[HSE06] Sr2Pb2Mg2P2BiSb (Cm): calculated direct gap E_g,dir = 0.907 eV
[HSE06] CaY2O4 (Fd-3m, cubic): calculated E_g = 5.9 eV
[r2SCAN] K2AlGaS4 (C2, monoclinic): cell volume per atom = 30 Å³/atom
[rVV10] Ca2MnO3Br (P4/nmm, tetragonal) (remark: not the ground state): net magnetic moment μ = 0.6 μB per atom
[MACE-MPA-0+D3(BJ) (machine-learned potential)] CS14 (R-3m, rhombohedral), P = 1.5 GPa (remark: doubtful: it relaxed to a cell whose proportions differ from the given one's by over 8%): lowest zone-center optical phonon frequency (negative if imaginary) = 31.03 cm^-1
[rev-vdW-DF2] CdTe (cadmium telluride) (Pnma, orthorhombic): calculated E_g = 0.8 eV; vs expt.: CdTe (phase not stated): band gap = 1.5 eV (rounded value)
[LDA] ordered Hf0.8Zr0.2S2 (C2/m, monoclinic), [010]–[001] shear strain: +4.5% (remark: doubtful): electron effective mass m* = 0.51 m₀
[PBEsol] BaAg2MnSe4 (I222, orthorhombic): cell volume per atom = 24 Å³/atom
[PBEsol] GaAlP2 (P3m1): static dielectric constant κ = 12
[r²SCAN+rVV10] Ca4CoNi3Ga8 (Cm, monoclinic): E_form = -0.5 eV per atom
[optB88-vdW] CaMnO3 (calcium manganite) (Pm-3m, cubic) (remark: not the ground state): net magnetic moment μ = 0.6 μB per atom
[PBEsol] Pd7Sn3 (C2/m): cell volume per atom = 16 Å³/atom
[vdW-DF2] Eu3SnZnTe5 (R3m, rhombohedral), P = 2 GPa: net magnetic moment μ = 2.1 μB per atom
[PBEsol] Hf3Co3Cu4 (P3m1): cell volume per atom = 14 Å³/atom
[r²SCAN+D3(BJ)] C2N2O (Cmce, orthorhombic): calculated direct gap E_g,dir = 5.383 eV
[r²SCAN+D3(BJ)] C4H9NO2Se (P-1): longest C–X distance (X = first-shell neighbor) = 1.258 angstrom
[HSE06+D3] ScSb3Se4Te2 (Cm): unit-cell edge length a = 20.11 angstrom, b lattice parameter = 4.012 angstrom, lattice constant c = 7.263 angstrom, calculated density = 5.595 g/cm³, mean nearest-neighbour distance = 2.715 angstrom, lattice angle β of the conventional cell = 96.31 degrees
[PBEsol] MgAgP (P4/nmm, tetragonal): cell volume per atom = 17 Å³/atom
[PET-OMat-S (machine-learned potential)] CoAu4Cu3 (P3m1, trigonal): E_form = 0.1 eV per atom
[r²SCAN+rVV10] Ni3AgSn2Sb (Cm, monoclinic), (100) plane strained biaxially by +3%: average DOS within approximately ±0.2 eV of the Fermi level = 0.425 states/eV per atom, energy difference ΔE with respect to the unstrained lattice = 14.25 meV per atom, direction-averaged in-plane stress σ_ip (positive for tension) = 4.246 GPa
[PBEsol] CrRuP (Pnma, orthorhombic), P = 7.5 GPa: net magnetic moment μ = 0.0 μB per atom
[HSE06+D3] CClSb (I4mm), at 1.5 GPa: electron effective mass m* = 0.76 m₀
[GW (G0W0 from r²SCAN)] MgCd3SeTe3 (R3m, rhombohedral): calculated direct gap E_g,dir = 1.931 eV
[HSE06] ordered Sn0.75Ge0.25O2 (Immm, orthorhombic), (001) plane strained biaxially by -0.8%: cell volume per atom = 11 Å³/atom